When As3 Ga5 In1 P3 in #156 is calculated with MACE-MPA-0 (machine-learned potential), the GH is 34.76 GPa, the isotropic Young's modulus in the Voigt–Reuss–Hill (VRH) scheme is 89.19 GPa, the stiffness matrix element C11 is 120.4 GPa, the stiffness matrix element C12 is 44.70 GPa, the stiffness matrix element C13 is 38.77 GPa and the stiffness matrix element C33 is 131.2 GPa. When C1 Ge1 Nb1 Zr1 in #164 is calculated with PET-MAD-S 1.6 (machine-learned potential), the GH is 89.59 GPa, the isotropic Young's modulus in the Voigt–Reuss–Hill (VRH) scheme is 227.1 GPa, the stiffness matrix element C11 is 252.5 GPa, the stiffness matrix element C12 is 87.13 GPa, the stiffness matrix element C13 is 139.5 GPa and the stiffness matrix element C33 is 228.8 GPa. We ran MACE-MPA-0 (machine-learned potential) on Cs1 Li1 Mg1 Te2 in #12 and found that its GH is 10.92 GPa, its isotropic Young's modulus in the Voigt–Reuss–Hill (VRH) scheme is 27.43 GPa, its VRH Poisson's ratio is 0.255, its longitudinal sound velocity vl (polycrystalline) is 2.925 km s⁻¹, its transverse sound velocity vt of the polycrystalline aggregate is 1.676 km s⁻¹ and its elastic-constant Debye temperature TD is 168.2 K. We ran PET-OMAD-S (machine-learned potential) on Mo1 Pt3 in #123 and found that its GH is 102.9 GPa, its isotropic Young's modulus in the Voigt–Reuss–Hill (VRH) scheme is 274.0 GPa, its stiffness matrix element C11 is 456.9 GPa, its stiffness matrix element C12 is 147.8 GPa, its stiffness matrix element C13 is 205.5 GPa and its stiffness matrix element C33 is 400.7 GPa.